Calculated properties

crystal & symmetry & case & theory & remark & result \\
\hline
TiMo$_2$Cu & P4mm & - & PET-MAD-S 1.6 (machine-learned potential) & - & heat of formation -0.01 eV per atom \\
IrTeBr & P3m1 & - & DFT (r2SCAN) & doubtful: it includes the strain energy of another functional's geometry & heat of formation -0.42 eV per atom \\
C6HBr2N3O6 & C2 & at 1.5 GPa & r2SCAN+D3(BJ) & doubtful & electron band mass 3.36 m0 \\
Rb$_2$SrCdBi$_2$ & P$\bar{4}$m2 & - & vdW-DF3-opt2 & - & heat of formation -0.58 eV per atom \\
Lu$_2$ScO$_2$ & I4/mmm & - & SOGGA & - & heat of formation -2.09 eV per atom \\
In$_5$Ga$_2$AlN$_8$ & P3m1 & - & MACE-MPA-0 (machine-learned potential) & - & average volume per atom 14.3 A^3/atom \\
Ti$_5$Rh$_4$Co & P4/mmm & - & PET-OMat-S (machine-learned potential) & - & heat of formation -0.67 eV per atom \\
Hg2Mg3Se4Te & Imm2 & - & MACE-MPA-0 (machine-learned potential) & without LO-TO splitting & ω$_{max}$(Γ) 285 cm-1 \\